When the gas-phase reaction SiBr4 + NH3 → SiBr3(NH2) + HBr is calculated with transition-state theory on PBE0-D3(BJ) (remark: not checked against measurements; the barrier from the reactants' complex may be much higher), the log10 of the rate per molecule in s⁻¹ under 100 Pa of the co-reactant (200 °C) is -3.0, the log10 of the rate per molecule in s⁻¹ under 100 Pa of the co-reactant (300 °C) is -2.0 and the log10 of the rate per molecule in s⁻¹ under 100 Pa of the co-reactant (400 °C) is -1.3. We ran transition-state theory on ωB97M(2)//PBE0-D3(BJ) on the gas-phase reaction Ti(NMe2)4 + H2O → Ti(NMe2)3(OH) + HNMe2 (remark: not checked against measurements; the barrier from the reactants' complex may be much higher) and found that its log10 of the rate per molecule in s⁻¹ under 100 Pa of the co-reactant (200 °C) is 1.4, its log10 of the rate per molecule in s⁻¹ under 100 Pa of the co-reactant (300 °C) is 1.5 and its log10 of the rate per molecule in s⁻¹ under 100 Pa of the co-reactant (400 °C) is 1.6. We ran transition-state theory on PBE0-D3(BJ) on the gas-phase reaction InCp + NH3 → In(NH2) + CpH (remark: not checked against measurements; the saddle lies below the separated products; the barrier from the reactants' complex may be much higher) and found that its log10 of the rate per molecule in s⁻¹ under 100 Pa of the co-reactant (200 °C) is -7.7, its log10 of the rate per molecule in s⁻¹ under 100 Pa of the co-reactant (300 °C) is -5.8 and its log10 of the rate per molecule in s⁻¹ under 100 Pa of the co-reactant (400 °C) is -4.4. We ran transition-state theory on CCSD(T)//PBE0-D3(BJ) on the gas-phase reaction AsH2(tBu) + HF → AsH(tBu)F + H2 (remark: not checked against measurements; the barrier from the reactants' complex may be much higher) and found that its log10 of the rate per molecule in s⁻¹ under 100 Pa of the co-reactant (200 °C) is -21.2, its log10 of the rate per molecule in s⁻¹ under 100 Pa of the co-reactant (300 °C) is -17.0 and its log10 of the rate per molecule in s⁻¹ under 100 Pa of the co-reactant (400 °C) is -14.0. When the gas-phase reaction VCp2 + HF → VCpF + CpH is calculated with transition-state theory on PBE0-D3(BJ) (remark: not checked against measurements; the saddle lies below the separated products; the barrier from the reactants' complex may be much higher), the log10 of the rate per molecule in s⁻¹ under 100 Pa of the co-reactant (200 °C) is -2.3, the log10 of the rate per molecule in s⁻¹ under 100 Pa of the co-reactant (300 °C) is -1.1 and the log10 of the rate per molecule in s⁻¹ under 100 Pa of the co-reactant (400 °C) is -0.3. When the gas-phase reaction Cu(dmap) + H2O → Cu(OH) + Hdmap (dmap: 1-dimethylamino-2-propoxo) is calculated with transition-state theory on ωB97M-V//PBE0-D3(BJ) (remark: not checked against measurements; the saddle lies below the separated products; unsure, as CCSD(T) disagrees; the reactants first form a complex; the barrier from the reactants' complex may be much higher), the log10 of the rate per molecule in s⁻¹ under 100 Pa of the co-reactant (200 °C) is 3.0, the log10 of the rate per molecule in s⁻¹ under 100 Pa of the co-reactant (300 °C) is 3.8 and the log10 of the rate per molecule in s⁻¹ under 100 Pa of the co-reactant (400 °C) is 4.4. We ran transition-state theory on ωB97M(2)//PBE0-D3(BJ) on the gas-phase reaction WCl6 + H2 → WHCl5 + HCl (remark: not checked against measurements) and found that its log10 of the rate per molecule in s⁻¹ under 100 Pa of the co-reactant (200 °C) is -9.2, its log10 of the rate per molecule in s⁻¹ under 100 Pa of the co-reactant (300 °C) is -6.8 and its log10 of the rate per molecule in s⁻¹ under 100 Pa of the co-reactant (400 °C) is -5.1. We ran transition-state theory on CCSD(T)//PBE0-D3(BJ) on the gas-phase reaction TiF4 + SiH4 → TiHF3 + SiH3F (remark: not checked against measurements) and found that its log10 of the rate per molecule in s⁻¹ under 100 Pa of the co-reactant (200 °C) is -8.2, its log10 of the rate per molecule in s⁻¹ under 100 Pa of the co-reactant (300 °C) is -6.1 and its log10 of the rate per molecule in s⁻¹ under 100 Pa of the co-reactant (400 °C) is -4.7. When the gas-phase reaction PMe3 + H2O → PMe2(OH) + CH4 is calculated with transition-state theory on ωB97M-V//PBE0-D3(BJ) (remark: not checked against measurements; the barrier from the reactants' complex may be much higher), the log10 of the rate per molecule in s⁻¹ under 100 Pa of the co-reactant (200 °C) is -29.5, the log10 of the rate per molecule in s⁻¹ under 100 Pa of the co-reactant (300 °C) is -23.8 and the log10 of the rate per molecule in s⁻¹ under 100 Pa of the co-reactant (400 °C) is -19.8. When the gas-phase reaction SiHCl3 + HF → SiFCl3 + H2 is calculated with transition-state theory on PBE0-D3(BJ) (remark: not checked against measurements; the barrier from the reactants' complex may be much higher), the log10 of the rate per molecule in s⁻¹ under 100 Pa of the co-reactant (200 °C) is -11.8, the log10 of the rate per molecule in s⁻¹ under 100 Pa of the co-reactant (300 °C) is -9.2 and the log10 of the rate per molecule in s⁻¹ under 100 Pa of the co-reactant (400 °C) is -7.3. When the gas-phase reaction Sn(NMe2)4 + H2O → Sn(NMe2)3(OH) + HNMe2 is calculated with transition-state theory on CCSD(T)//PBE0-D3(BJ) (remark: not checked against measurements; the reactants first form a complex; the barrier from the reactants' complex may be much higher), the log10 of the rate per molecule in s⁻¹ under 100 Pa of the co-reactant (200 °C) is 2.2, the log10 of the rate per molecule in s⁻¹ under 100 Pa of the co-reactant (300 °C) is 2.3 and the log10 of the rate per molecule in s⁻¹ under 100 Pa of the co-reactant (400 °C) is 2.4. We ran transition-state theory on ωB97M-V//PBE0-D3(BJ) on the gas-phase reaction Ir(MeCp)(chd) + H2O → Ir(OH)(chd) + MeCpH (chd: 1,3-cyclohexadiene) (remark: not checked against measurements; the saddle lies below the separated products; the barrier from the reactants' complex may be much higher) and found that its log10 of the rate per molecule in s⁻¹ under 100 Pa of the co-reactant (200 °C) is -16.5, its log10 of the rate per molecule in s⁻¹ under 100 Pa of the co-reactant (300 °C) is -13.3 and its log10 of the rate per molecule in s⁻¹ under 100 Pa of the co-reactant (400 °C) is -11.0.